We ran r²SCAN with HSE06 band edges + a polaron self-interaction correction on Sn$_{\mathrm{Ta}}$ in ferroelectric lithium tantalate (R3c) (growth conditions chosen to minimise the dopant's formation energy, chemical potentials of -3.41 eV (Sn) and -8.51 eV (Ta) referenced to the elements) (remark: not checked against measurements) and found that its formation energy in the 0 charge state with the Fermi level at the valence band maximum is 1.86 eV.
We ran LAK + Landauer transport on the Σ7 (111) twist grain boundary in fluorite NiSi2 (remark: the same calculation in r2SCAN missed its lab check on pure metals' clean boundaries) and found that its RA is 4.10 fΩ m², its mean electron reflectivity is 69.3 % and its area-normalized Landauer conductance is 0.1691 ×10¹⁵ S/m².
When Mg on Si's site next to a vacancy of N in β-Si3N4 (P63/m) (charge 0, spin 1/2, on the N site with 3 Si at a mean 1.73 Å, about Cs symmetry, nucleus: Si with 4 N at 1.72 to 1.76 Å, 4.75 Å from the atom with the most spin, mean of 2 alike) is calculated with PBEsol on HSE06 geometries (remark: this charge is never the stable one; the isotropic part lacks core polarization), the A$_{iso}$(²⁹Si) is -8.02 MHz and the A$_{dip}$(²⁹Si) (A∥ = A$_{iso}$ + 2A_dip) is -0.39 MHz.
We ran HSE06-D3(BJ)//r²SCAN+rVV10 on the reaction GaCl(g) → GaCl* (adsorption of a growth species) on clean AlN(10-10) (1.23 nm² cell) (remark: not checked against measurements) and found that its adsorption energy E$_{ads}$ (negative if bound) is -2.84 eV.
When an In atom (bonded to 6 O; 3.75 Å from the defect) at an O vacancy (charge 0; the missing O was bonded to 2 In and 1 Ga; nearest metals In at 1.7 Å, In at 1.8 Å, Ga at 2.4 Å, Ga at 3.5 Å and In at 3.7 Å) in a-InGaZnO$_4$ cooled at a rate of 270 × 10¹² K/s is calculated with r²SCAN (remark: such values missed their lab check, which had only other elements; a learned potential made the glass; includes a lasting rearrangement of the glass), the quadrupole coupling constant C_Q of ¹¹⁵In is 204 MHz and the quadrupolar asymmetry parameter η$_Q$ is 0.78.
We ran r²SCAN+rVV10//rev-vdW-DF2 on CH$_2$C(CH$_2$)N(ads) → CH$_2$CN(ads) + CH$_2$(ads) on δ-Ni$_2$Si(100) with Ni termination, axes b < a < c (remark: the same calculation in rev-vdW-DF2 missed its lab check) and found that its activation energy from the adsorbed reactant is 1.36 eV.
We ran rev-vdW-DF2//r²SCAN+rVV10 on the reaction AsH3(g) → AsH2* + H* (dissociative adsorption) at the two atoms of one dimer (bare Ge and bare Ge) on adsorbate-free Si$_{0.5}$Ge$_{0.5}$(001)-(2×1) with its in-plane lattice constrained to that of Si (−2.0%) (2.36 nm² surface cell) (remark: r2SCAN+rVV10 missed its lab check on barriers; one random arrangement of the alloy) and found that its activation energy from the adsorbed state is 0.81 eV, its energy of the transition state above the separated reactants is 0.14 eV and its reverse activation energy is 1.53 eV.
When the reaction Cl* + H* → HCl(g) (recombinative desorption) at the two atoms of the upper terrace's last dimer (Si-Cl and Si-H) on otherwise uncovered (2×1) Si(001) with SB steps in the rebonded configuration (4.73 nm² surface cell) is calculated with r²SCAN+rVV10 (remark: this method missed its lab check on barriers; a lower path may exist; no saddle was found; other bonds change too; the steps were kept buckled, though a level form with spins is lower in some methods), the barrier height is 2.80 eV and the overall kinetic barrier for reaction and desorption (largest cumulative climb between any state and a later one) is 2.80 eV.
When IrF4 adsorbed on Ir(211) is calculated with rev-vdW-DF2 (remark: some starts fell apart, so it may be short-lived), the ΔE$_{ZPE}$,ads is 0 eV, the sum of net atomic Bader charges over the adsorbate is -0.85 e, the ΔΦ (after minus before adsorption) at one adsorbate per 1.09 nm² is 0.71 eV and the highest harmonic wavenumber of the adsorbate is 611 cm^-1.
When the reaction Y(C2H5)2* + F* → Y vacancy + YF(C2H5)2(g) at a top Y atom (originally bonded to 8 F) on YF$_3$ surface with (010) orientation (1.66 nm² surface cell) is calculated with rev-vdW-DF2//r²SCAN+rVV10 (remark: not checked against measurements), the energy required for desorption of the etch product is 5.13 eV.
When phosphorus at the coincidence interface of copper (111) with silicon-terminated 3C-SiC(111) (most compressed Cu site substituted (one solute per 0.72 nm²), 13:9 commensurate cells, misorientation 13.9°, SiC strains -1.4% and -1.4%) is calculated with r²SCAN (remark: not checked against measurements; an idealized interface, with no sites tried inside the SiC), the impurity segregation energy with respect to the substitutional position in bulk Cu (negative = attractive) is -0.08 eV.
When the reaction BH2* → BH* + H* (decomposition of an adsorbed fragment; the group's H moves to a surface Ge atom that is two bonds from its site, and its B atom bonds to a surface Sn atom that is bonded to its site) at the two atoms of one dimer (Ge-BH2 and Sn-H) on Ge(001) 2×1 surface without co-adsorbates (2.56 nm² surface cell) is calculated with r²SCAN+rVV10 (remark: this method missed its lab check on barriers; the surface rearranged as it relaxed), the barrier height is 1.79 eV and the reverse activation energy is 0.91 eV.
When NiCp(NO) adsorbed on Ni/Si-terminated NiSi(010) (axes b < a < c) is calculated with rev-vdW-DF2, the ΔE$_{ZPE}$,ads is -0.03 eV, the sum of net atomic Bader charges over the adsorbate is -1.59 e, the ΔΦ (after minus before adsorption) at one adsorbate per 1.16 nm² is -0.63 eV and the highest harmonic wavenumber of the adsorbate is 3157 cm^-1.
When CO/fluorinated m-HfO$_2$($\bar{1}$11) (18.3 F nm⁻²) (molecularly adsorbed at 0.76 per nm²) is calculated with RPA@PBEsol//r²SCAN+rVV10 (remark: not checked against measurements; the surface is metastable, as it has a lower form), the energy of adsorption, negative when adsorption is favorable is -0.25 eV.
We ran DD-RSH-CAM on Au$_{\mathrm{In}}$ in zinc-blende indium(III) phosphide (F$\bar{4}$3m) (remark: a further charge may be stable) and found that its highest stable charge state is 0.00 e and its lowest stable charge state q is -2 e.
We ran optB88-vdW//rev-vdW-DF2 on adsorbed MoF$_6$ on Mo(110) with preadsorbed H at 5.3 atoms/nm² (surface cell area 1.12 nm²) (remark: the same calculation in rev-vdW-DF2 missed its lab check on clean surfaces) and found that its E$_{ad}$ (negative = bound) is -2.79 eV and its adsorption energy relative to that on the clean surface (positive = destabilized) is 0.01 eV.
When gaseous TiBr (name: titanium monobromide) is calculated with ωB97M-V//ωB97X-D3(BJ) (remark: the doublet is spin-contaminated, so the true gap may differ much), the E$_{el}$(doublet) − E$_{el}$(quartet) is 0.32 eV.
When the gas-phase dissociative electron attachment e⁻ + SnMeCl → SnCl + CH3⁻ is calculated with r²SCAN-D4//ωB97X-D3(BJ) (remark: not checked against measurements), the 0 K thermochemical limit for the reaction is 2.31 eV.
We ran HSE06 on r²SCAN geometries on Ge-site Ga at a perfect (undissociated) screw dislocation in germanium (Ge) (Fd$\bar{3}$m) (Burgers vector 1/2⟨110⟩, line along ⟨110⟩, core structure: glide set, reconstructed with a double period, one defect per 16.1 Å of line) (remark: the same calculation in r2SCAN missed its lab check in Si; an electronic state is unsure) and found that its defect–dislocation binding energy at E$_F$ = E$_V$ + 0.17 eV, positive for attraction is 0.16 eV and its defect–dislocation binding energy at E$_F$ = E$_V$ + 0.42 eV, positive for attraction is 0.16 eV.
When the reaction O-TiCl3* + H2O → O-TiCl2(OH)* + HCl (co-reactant's ligand exchange; following O-H* + TiCl4 → O-TiCl3* + HCl; the grafted Ti is bonded to one O and one OH of the surface) on hydroxylated anatase TiO2(001), with 4.7 terminal OH per nm² (1.28 nm² cell) is calculated with r²SCAN+rVV10 (remark: not checked against measurements), the reactant adsorption energy (negative if bound) is -1.01 eV.
When gaseous C2F5COF (name: pentafluoropropionyl fluoride) is calculated with PBE0-D3(BJ)//ωB97X-D3(BJ) (remark: not checked against measurements), the VDE of the anion is 1.99 eV.
We ran r²SCAN on Ti at the coincidence-site interface joining Mo(001) to TiN(001) (one impurity atom per 0.79 nm², near-coincidence match of 8:9 surface cells, in-plane rotation 45°, misfit accommodated by straining TiN -0.7% and -0.7%) (remark: this method missed its lab check; an idealized interface, with no sites tried inside the TiN) and found that its change in ideal work of separation per segregant atom, Rice-Wang thermodynamic model, segregant on the Mo fracture surface (negative if embrittling) is -0.06 eV and its ΔW$_{sep}$ per unit area, solute staying with the Mo slab on separation is -0.01 J/m2.
We ran HSE06 on r²SCAN+rVV10 geometries on polar orthorhombic (Pca21) Hf0.5Zr0.5O2 with Sc on 6.25% of the cation sites and compensating vacancies on 1.56% of the O sites (clamped to the polar phase's (111) plane at +2% biaxial strain, in its own lowest orientation, one quasi-random Hf15Zr15Sc2O63 cell) (remark: not checked against measurements) and found that its computed band gap E$_g$ (counting any defect levels) is 5.06 eV.
When the F$_{\mathrm{N}}$-V$_{\mathrm{Ga}}$ complex in wurtzite gallium(III) nitride (P6$_3$mc) (in the q = -1 charge state) is calculated with r²SCAN (remark: such values missed their lab check, which had only other elements), the Ga 2p core-electron binding energy shift ΔCEBE referenced to defect-free bulk (initial-state model, mean of 2 atoms at a distance of 2.5 Å from the defect centre) is 0.51 eV, the initial-state Ga 2p BE shift vs. pristine bulk (one atom, 2.6 Å from defect center) is 0.49 eV, the Ga 2p core-electron binding energy shift ΔCEBE referenced to defect-free bulk (initial-state model, mean of 2 atoms at a distance of 3.3 Å from the defect centre) is -0.80 eV, the Ga 2p core-electron binding energy shift ΔCEBE referenced to defect-free bulk (initial-state model, mean of 2 atoms at a distance of 3.8 Å from the defect centre) is -0.84 eV and the Ga 2p core-electron binding energy shift ΔCEBE referenced to defect-free bulk (initial-state model, mean of 2 atoms at a distance of 4.1 Å from the defect centre) is -0.87 eV.